DFT results

At the DFT (PBE) level, full-Heusler MnIr2Si shows a magnetic moment of 1.25 μ_B/atom. According to BEEF-vdW, BeYbSi in P4/nmm, tetragonal has a magnetic moment of 0.00 μ_B/atom.